Calculated properties

crystal; space group; case; theory; remark; result; lab value
monoclinic AlMgF5; C2/c; -; r2SCAN meta-GGA; -; E_f -3.8 eV/atom; -
tetragonal CuRuCsAs2; I-4m2; -; r2SCAN+rVV10; -; E_f -0.4 eV/atom; -
NC–Si–O–Si–OH dimer under +0.5% strain; -; -; DFT (PBE); -; "destabilisation due to strain and steric congestion 0.03 eV per dimer; ionization energy 6.51 eV"; -
1.5% compressively strained F/Ge2/CN film with a sheet electron concentration of 1.9×10¹³ cm⁻²; -; -; Quantum ESPRESSO (PBE, charged gate); -; "band gap change due to the Stark effect 10 meV; CET 1.86 nm"; -
MoTe2:Nb (N_Nb = 10^19.7 cm⁻³, T_growth = 800 °C, anion share = 1); -; -; VASP (PBEsol with hybrid band edges); -; "log10 of the hole concentration in cm⁻³ 19.10; E_A − E_V 0.110 eV; supersaturation of the dopant -0.317 eV"; -
GaN: GaN with 1 F, 1 N and 1 Si added, and 1 Ga removed, structure 702406; -; -; r2SCAN meta-GGA; -; energy referenced to the starting point -1.24 eV; -
monoclinic ThNdP3Se; P21/m; -; DFT (PBEsol); -; atomic volume 22 Å^3/atom; -
orthorhombic CoTbGe2; Cmcm; -; r2SCAN meta-GGA; 4f moments left out; magnetization M 0.0 μB per atom; -
tetragonal IrHf2; I4/mcm; -; r2SCAN meta-GGA; -; E_f -0.8 eV/atom; -
Ni2VAl; Fm-3m; -; r2SCAN meta-GGA; -; magnetization M 0.0 μB per atom; -
ZnPdSb2F16; P-1; -; r2SCAN+rVV10; -; E_f -2.2 eV/atom; -
GaTeBr; Pnnm; -; r2SCAN+D4; -; "crystallographic density D_x 4.90 g/cc; E_hull (compound itself excluded from the hull) -48 meV atom⁻¹"; GaTeBr (phase not stated): density 4.83 g/cm³
CsCuAu2S2; C2/m; interstitial H; the study of a defect (r2SCAN+rVV10, against HSE06's band edges); -; "defect formation energy E_f (E_F at midgap, most favorable chemical potentials) 1.87 eV; defect formation energy of interstitial hydrogen in the +1 charge state for E_F at the top of the valence band 1.28 eV"; -
cubic RhGaCl6; P4332; -; r2SCAN meta-GGA; -; "crystallographic density D_x 2.66 g/cc; E_hull (compound itself excluded from the hull) 12 meV atom⁻¹; atomization energy per atom 3.08 eV/atom"; -
3R-CuLaO2; -; -; r2SCAN meta-GGA; -; calculated lowest direct bandgap 2.75 eV; -
rhombohedral zirconium monochloride (ZrCl); R-3m; -; r2SCAN+rVV10; -; sliding energy barrier 1.05 meV/Å²; -
cuprostibite (dicopper antimonide); -; -; DFT (PBE); -; "crystallographic density D_x 8.27 g/cc; E_hull (compound itself excluded from the hull) 22 meV atom⁻¹; atomization energy per atom 3.22 eV/atom; N(E_F) 0.31 per eV per atom"; density 8.339 g/cm³
orthorhombic NaKS; Pnma; -; r2SCAN+rVV10; -; magnetization M 0.0 μB per atom; -
H–Si(NH)–Si–NH2 dimer under a strain of +1%; -; -; DFT (PBE); -; "destabilisation due to strain and steric congestion 1.16 eV per dimer; ionization energy 4.06 eV"; -
(0001)-oriented hexagonal Ga2Mo2C surface; P63/mmc; -; RPBE; -; DFT (RPBE) adsorption energy for C* 2.21 eV; -
hexagonal SnCoZr; P-62m; -; r2SCAN meta-GGA; -; magnetization M 0.0 μB per atom; -
cubic Ga2IrRh; Fm-3m; -; r2SCAN meta-GGA; -; calculated band-gap energy 0.0 eV; -
rhombohedral HfUN2; R-3m; -; r2SCAN meta-GGA; -; atomic volume 13 Å^3/atom; -
Ba3BiBO3; P-421m; (100) surface; r2SCAN+rVV10; -; surface energy 0.6 J/m2; -
Pt3Rh/Pt(111) system at a strain of +2% and a temperature of 200 °C; -; -; VASP (RPBE); -; "d-band center ε_d -1.95 eV; minimum energy change for swapping with a second-layer atom -0.30 eV; adsorption energy of CO -1.73 eV; M–CO stretching frequency of atop CO 509 cm-1; atop CO C-O stretch 2047 cm-1"; -
orthorhombic Mo3Ge4Si2; Pmmn; -; r2SCAN meta-GGA; -; atomic volume 15 Å^3/atom; -
(112)-oriented tetragonal ZnPd2Hf surface; I4/mmm; -; r2SCAN meta-GGA; on (112), nearest to Hf and Zn; CH4 dissociated-state energy with the fragments next to each other (r2SCAN meta-GGA) -0.15 eV; -
orthorhombic Pt2IrBa2; Cmce; -; r2SCAN meta-GGA; the magnetic order is undecided; "largest atom-resolved magnetic moment 0.30 Bohr magnetons; spontaneous magnetization 0.04 T; magnitude of the spin polarization at the Fermi level 31 %; energy of the lowest non-ferromagnetic order relative to the ferromagnetic state -1 meV per magnetic atom"; -
Sr3ErRhO6; R-3c; -; r2SCAN meta-GGA; -; atomic volume 14 Å^3/atom; -
hexagonal GaPtZr; P-62m; -; r2SCAN meta-GGA; -; magnetization M 0.0 μB per atom; -
tetragonal InPd2Ti2; P4/mbm; -; r2SCAN meta-GGA; -; "crystallographic density D_x 8.30 g/cc; E_hull (compound itself excluded from the hull) 7 meV atom⁻¹; atomization energy per atom 4.53 eV/atom; N(E_F) 0.76 per eV per atom"; -
monoclinic Zn3S2Cl2; C2; -; r2SCAN meta-GGA; -; atomic volume 22 Å^3/atom; -